Computed values

According to DFT (PBE), SnMg<sub>2</sub>GeO<sub>6</sub> [#146] has a lattice constant a of 5.181 Å and a lattice constant c of 13.92 Å.

At the revPBE level, the (11-20) surface of ScAlN2 [P3m1] (10.0 Å film) shows a calculated band gap of 2.41 eV.

According to DFT (PBEsol), Ga<sub>2</sub>PAs [#31] has a density of 4.779 g/cm³, a mean distance to the nearest neighbour of 2.376 Å, a lattice constant a of 3.912 Å, a lattice constant b of 6.770 Å, a lattice constant c of 6.439 Å and a mean distance from Ga to its 4 nearest neighbours of 2.402 Å.

At the r2SCAN meta-GGA level, SnHfS<sub>4</sub> [#74] shows a hole mass (harmonic mean over directions) of 0.708 m_e.

At the r2SCAN meta-GGA level, the (110) surface of zinc-blende GaAs [F-43m] (8.0 Å film) shows a surface energy of 0.71 J/m2. Measurements on the (110) surface of GaAs (F-43m) find a surface energy of 0.76 J/m² (single crystal, (110) face, double cantilever beam).

According to DFT (PBE), Pb<sub>3</sub>Se<sub>2</sub>Te [#71] has a volume of 31.7 Å³/atom.

At the RPBE level, a Hg substitutional on In (Hg<sub>In</sub>) in Ga<sub>2</sub>InScO<sub>6</sub> [#146] (1 in 4) shows a net spin moment of the cell of 0.998 μB and a largest spin moment on one atom of 0.143 μB.

According to r2SCAN meta-GGA, a P substitutional on C (P<sub>C</sub>) (site 3 of 4) in Ta<sub>5</sub>Zr<sub>2</sub>C<sub>7</sub> [#12] (1 in 21) has a density of states within about 0.4 eV of the Fermi level of 0.277 states/eV per atom.

At the DFT (PBEsol) level, the Co<sub>2</sub>YGe<sub>2</sub>(1 0 0) surface [#139] (3.9 Å film) shows a calculated band gap of 0.00 eV.

At the r2SCAN meta-GGA level, the (110) surface of SiGe [C2/c] (9.9 Å film, hydrogen-capped) shows an ionization potential of 4.92 eV.

According to DFT (PBEsol), the Cd<sub>2</sub>STe(11-20) surface [#156] (4.3 Å film) has a calculated smallest direct gap of 2.331 eV.

According to PBE+D3(BJ), a sheet of CdCl2 [P-4m2] (2 layers) has an electron affinity of 4.55 eV.

At the EAM (force field) level, the alpha-iron(0 0 1) surface (11.2 Å film) shows a surface energy of 1.79 J/m2. In experiments on Fe (Im-3m), the mean surface energy is 2.1 J/m² (generally measured just below the melting point).

According to GLLB-SC, a sheet of InSe [R3m] (1 layer) has an electron effective mass of 0.21 m_e.

According to PET-OMAD-S (machine-learned potential), a Br substitutional on S (Br<sub>S</sub>) in Ta<sub>4</sub>SeS [#99] (1 in 4) has a substitution energy of 1.66 eV.

At the r2SCAN meta-GGA level, WRuO<sub>5</sub> [#6] shows a calculated band gap of 0.00 eV.

At the DFT-LDA level, a (001) film of YN (about 12 Å thick, with La for the outermost Y) shows a mean distance to the nearest neighbour of 2.356 Å, a height between the outermost atoms of 9.935 Å and a distance from a replaced site to the nearest atom of the rest of the film of 2.423 Å.

At the HSE06@PBE level, a sheet of Sn3S2Se4 [R3] (2 layers) shows a calculated smallest direct gap of 1.797 eV.

At the optB88-vdW level, the (110) surface of TaNbC2 [P4/mmm] (8.9 Å film) (remark: doubtful: it includes the strain energy of another functional's geometry) shows a surface energy of 1.84 J/m2.

According to DFT (PBEsol), the Al<sub>3</sub>Ga<sub>2</sub>As<sub>5</sub>(11-20) surface [#160] (4.1 Å film) (remark: doubtful: it includes the strain energy of another functional's geometry) has a surface energy of 0.66 J/m2.

At the DFT (PBEsol) level, a Br substitutional on Te (Br<sub>Te</sub>) (next to 1 Cd and 3 Hg) in HgCd<sub>2</sub>STe<sub>2</sub> [#156] (1 in 8) shows a substitution energy of -0.12 eV.

At the vdW-DF-C09 level, the (001) surface of rutile HfO2 [P42/mnm] (14.6 Å film) shows a calculated band gap of 3.51 eV. As measured, bulk HfO2 (monoclinic, P21/c) has a band gap of 5.8 eV.

According to DFT (PBEsol), the (001) surface of TiGeO4 [P21/c] (4.9 Å film) has an ionization potential of 7.14 eV.

According to DFT (PBE), scandium oxide [#167] has a lattice constant a of 5.361 Å and a lattice constant c of 14.33 Å.